Simulation summary

According to r²SCAN, pyrochlore Lu2Sn2O7 has an averaged Lu self-IFC of 166 N/m, an averaged Sn self-IFC of 473 N/m and an averaged O self-IFC of 217 N/m. According to HSE06 with spin–orbit coupling, electrons in Ag2Mg2TeO6 in C2/m has a 600 K Seebeck coefficient when doped to 1e+18 carriers per cubic centimeter of -499 μV K⁻¹, a 600 K Seebeck coefficient when doped to 1e+19 carriers per cubic centimeter of -303 μV K⁻¹ and a 600 K Seebeck coefficient when doped to 1e+20 carriers per cubic centimeter of -128 μV K⁻¹. At the r²SCAN level, orthorhombic CaAlO(BO3) in Ccc2 shows a powder SHG coefficient of 0.35 pm/V, a maximum SHG coefficient d for parallel pump and harmonic polarizations of 0.58 pm/V and a Miller's delta of 0.093 pm/V. According to r²SCAN, hexagonal RbSr(CO3)F in P-6m2 (remark: signs depend on the cell's orientation) has a piezoelectric modulus d22 of -1.0 pC/N. At the r²SCAN with spin–orbit coupling level, triclinic BaNpO4(OH)·H2O in P-1 (remark: The undoped crystal's own electrons and holes change the coefficient by 10 μV/K or more up to 10¹⁸ per cm³ at 900 K, and the second set's often at heavier doping and lower temperature too. Those values hang on the gap, and on giving electrons and holes the same relaxation time. r2SCAN usually makes a gap too narrow. HSE06 gives these bands a gap of 3.18 eV; The holes are so heavy that they may hop rather than move in bands, which the calculation assumes) shows a thermoelectric power of the undoped crystal along its lowest-resistivity direction at 900 K of 798 μV K⁻¹, a S (undoped, second-best conducting axis, 900 K) of 804 μV K⁻¹ and a zero-doping Seebeck coefficient at 900 K in the third most conductive principal direction of 784 μV K⁻¹. According to r²SCAN with spin–orbit coupling, electrons in tetragonal KBrF4 in I4/mcm has a 900 K Seebeck coefficient when doped to 1e+18 carriers per cubic centimeter of -704 μV K⁻¹, a 900 K Seebeck coefficient when doped to 1e+19 carriers per cubic centimeter of -506 μV K⁻¹, a 900 K Seebeck coefficient when doped to 1e+20 carriers per cubic centimeter of -310 μV K⁻¹ and a 900 K Seebeck coefficient when doped to 1e+21 carriers per cubic centimeter of -134 μV K⁻¹. According to r²SCAN+U, rhombohedral BaNi2(PO4)2 in R-3 has a Ba phonon band center of 86 cm^-1, a Ni phonon band center of 228 cm^-1, a P phonon band center of 639 cm^-1 and an O phonon band center of 513 cm^-1. At the r²SCAN level, Mg2ZnTeO6 in R3 shows an ordinary index of refraction no (E ⊥ c) of 1.898 and a refractive index for polarisation parallel to the c-axis of 1.898. At the r²SCAN+rVV10 level, hexagonal (H3O)In(HPO3)2 in P6_3mc shows a convex hull distance ΔE_hull of 55 meV per atom, a cohesive energy of 4.29 eV per atom and a volumetric mass density of 3.02 g/cc. According to r²SCAN, orthorhombic BaP10 in Cmc2_1 (temperature: 600 K) has an a-axis phonon thermal conductivity κph of 2.3 W m⁻¹ K⁻¹, a κph ∥ b of 0.41 W m⁻¹ K⁻¹ and a κL along c of 0.94 W m⁻¹ K⁻¹. According to r²SCAN with spin–orbit coupling, electrons in tetragonal Ca4GeS5 in I4 has a 300 K Seebeck coefficient when doped to 1e+18 carriers per cubic centimeter of -508 μV K⁻¹, a 300 K Seebeck coefficient when doped to 1e+19 carriers per cubic centimeter of -313 μV K⁻¹, a 300 K Seebeck coefficient when doped to 1e+20 carriers per cubic centimeter of -138 μV K⁻¹ and a 300 K Seebeck coefficient when doped to 1e+21 carriers per cubic centimeter of -29 μV K⁻¹. According to HSE06 with spin–orbit coupling, electrons in orthorhombic Ta2Pt3S8 in Pbam has a 300 K Seebeck coefficient when doped to 1e+18 carriers per cubic centimeter of -530 μV K⁻¹, a 300 K Seebeck coefficient when doped to 1e+19 carriers per cubic centimeter of -336 μV K⁻¹, a 300 K Seebeck coefficient when doped to 1e+20 carriers per cubic centimeter of -164 μV K⁻¹ and a 300 K Seebeck coefficient when doped to 1e+21 carriers per cubic centimeter of -21 μV K⁻¹. According to r²SCAN with spin–orbit coupling, holes in monoclinic Ba2P7Br in P2_1/m has a 300 K Seebeck coefficient when doped to 1e+18 carriers per cubic centimeter of 555 μV K⁻¹, a 300 K Seebeck coefficient when doped to 1e+19 carriers per cubic centimeter of 358 μV K⁻¹, a 300 K Seebeck coefficient when doped to 1e+20 carriers per cubic centimeter of 172 μV K⁻¹ and a 300 K Seebeck coefficient when doped to 1e+21 carriers per cubic centimeter of 47 μV K⁻¹. At the r²SCAN level, monoclinic ZrMo2O8 in C2/c shows a pressure derivative of the highest mode frequency of -0.5 cm-1/GPa, a Grüneisen parameter of the highest-frequency mode of -0.04 and a bulk modulus (K) of 95 GPa. Experiment gives ZrMo2O8 (ε) a bulk modulus of 74 GPa. At the HSE06 with spin–orbit coupling level, holes in monoclinic LiLaP4O12 in C2/c (remark: The holes are so heavy that they may hop rather than move in bands, which the calculation assumes) shows a 900 K Seebeck coefficient when doped to 1e+18 carriers per cubic centimeter of 897 μV K⁻¹, a 900 K Seebeck coefficient when doped to 1e+19 carriers per cubic centimeter of 699 μV K⁻¹, a 900 K Seebeck coefficient when doped to 1e+20 carriers per cubic centimeter of 500 μV K⁻¹ and a 900 K Seebeck coefficient when doped to 1e+21 carriers per cubic centimeter of 301 μV K⁻¹. According to r²SCAN, orthorhombic NaLiB4O7 in Fdd2 has a highest longitudinal piezoelectric constant e of 0.35 C/m², a max. longitudinal piezo coefficient d of 11.4 pC/N, a maximum piezoelectric strain constant in shear of 15.8 pC/N, an abs(dh) of 2.8 pC/N, an effective g33 along the optimum direction of 186 mV m/N and a square of the maximum thickness-mode electromechanical coupling factor of 2.9 %. At the HSE06 with spin–orbit coupling level, electrons in monoclinic Na2TiOS2 in P2_1/c (remark: The electrons are so heavy that they may hop rather than move in bands, which the calculation assumes) shows a maximum PF/τ at 300 K of 9.6 ×10¹⁰ W/(m K² s), a maximum PF/τ at 600 K of 14 ×10¹⁰ W/(m K² s) and a maximum PF/τ at 900 K of 14 ×10¹⁰ W/(m K² s). According to r²SCAN+rVV10 and r²SCAN, β-Ag2HgI4 has a largest thickness-shear coupling k² of 15.6 %, a maximum clamped-film piezoelectric constant e31,f of 0.38 C/m² and a maximum energy harvesting figure of merit of 1.7 GPa. At the r²SCAN with spin–orbit coupling level, holes in rhombohedral Mg3Ga2Se6 in R3 shows a 300 K Seebeck coefficient when doped to 1e+18 carriers per cubic centimeter of 620 μV K⁻¹, a 300 K Seebeck coefficient when doped to 1e+19 carriers per cubic centimeter of 422 μV K⁻¹, a 300 K Seebeck coefficient when doped to 1e+20 carriers per cubic centimeter of 227 μV K⁻¹ and a 300 K Seebeck coefficient when doped to 1e+21 carriers per cubic centimeter of 63 μV K⁻¹. According to HSE06 with spin–orbit coupling, electrons in tetragonal MgCdSn2P4 in I-4 has a 300 K Seebeck coefficient when doped to 1e+18 carriers per cubic centimeter of -237 μV K⁻¹, a 300 K Seebeck coefficient when doped to 1e+19 carriers per cubic centimeter of -85 μV K⁻¹ and a 300 K Seebeck coefficient when doped to 1e+20 carriers per cubic centimeter of -29 μV K⁻¹. According to PBEsol on HSE06 bands, holes in orthorhombic SnGe3O8 in Immm has a DOS effective mass including valley degeneracy at 300 K of 1.4 m₀, an effective DOS N_eff (T = 300 K) of 4.1 ×10¹⁹ per cm³, a modeled Seebeck coefficient at a carrier concentration of 1 × 10¹⁸ cm⁻³ and 300 K of 480 μV K⁻¹, a PF_max (model, 300 K) of 4.2 μW/(cm K²), an ε∞ of 4.00 and an εs of 16.1. At the r²SCAN level, orthorhombic LaYO3 in Ibca (temperature: 600 K) shows an a-axis phonon thermal conductivity κph of 2.9 W m⁻¹ K⁻¹, a κph ∥ b of 3.0 W m⁻¹ K⁻¹ and a κL along c of 3.2 W m⁻¹ K⁻¹. According to r²SCAN+U, rhombohedral CaMnO3 in R-3 (temperature: 600 K) has a lattice thermal conductivity κL of 4.8 W m⁻¹ K⁻¹, a κ_lat without phonon-isotope scattering of 4.8 W m⁻¹ K⁻¹, a κph with boundary scattering for 100 nm grains of 3.8 W m⁻¹ K⁻¹, a thermal diffusivity of the lattice of 1.4 mm²/s, a volumetric specific heat at constant volume of 3.32 MJ/(m³ K) and a heat-capacity-weighted anharmonic phonon linewidth as a percentage of frequency of 3.8. At the PBEsol with spin–orbit coupling level, cubic TaW3 in Fm-3m shows an Eliashberg coupling constant λ of 0.20, a partial λ of the lowest three phonon branches relative to λ_tot of 28 %, a superconducting critical temperature Tc of 0.00 K, a Tc (anisotropic) of 0.00 K, a γ (with electron-phonon mass enhancement) of 4.6 mJ/(K² mol of formula units) and a spin-summed density of states at the Fermi energy of 0.41 per eV per atom. At the r²SCAN level, GeSiO4 in I-4 shows an elastic modulus c16 of -1.0 GPa. At the r²SCAN level, Y2O2Se in P63/mmc shows a Fröhlich polaron constant α of conduction electrons of 1.57, an electron polaron binding energy of 87 meV, an electron effective mass including polaronic renormalisation of 0.86 m₀, a hole Fröhlich coupling constant of 1.97, a binding energy of the hole polaron of 110 meV and a hole effective mass including the polaron correction of 1.5 m₀. At the HSE06 with spin–orbit coupling level, holes in monoclinic YBiS3 in P2_1/m shows a 600 K Seebeck coefficient when doped to 1e+18 carriers per cubic centimeter of 559 μV K⁻¹, a 600 K Seebeck coefficient when doped to 1e+19 carriers per cubic centimeter of 362 μV K⁻¹, a 600 K Seebeck coefficient when doped to 1e+20 carriers per cubic centimeter of 176 μV K⁻¹ and a 600 K Seebeck coefficient when doped to 1e+21 carriers per cubic centimeter of 57 μV K⁻¹. At the r²SCAN+rVV10 level, trigonal GeSb4Se7 in P-3m1 shows a volume of 26.3 Å^3/atom. According to r²SCAN with spin–orbit coupling, electrons in monoclinic BiTaF8 in P2_1/m has a maximum PF/τ at 300 K of 8.5 ×10¹⁰ W/(m K² s), a maximum PF/τ at 600 K of 12 ×10¹⁰ W/(m K² s) and a maximum PF/τ at 900 K of 12 ×10¹⁰ W/(m K² s). At the r²SCAN level, hexagonal K3Ta3O6(BO3)2 in P-62m shows an averaged K self-IFC of 42 N/m, an averaged Ta self-IFC of 501 N/m, an averaged B self-IFC of 614 N/m and an averaged O self-IFC of 281 N/m. According to r²SCAN, MnAl2Se2S2 in C2 has a specific heat at constant volume at 298 K of 0.466 J/g·K. At the r²SCAN+rVV10 and r²SCAN level, monoclinic AgInSeS in Cc shows an elastic modulus c46 of -1.7 GPa.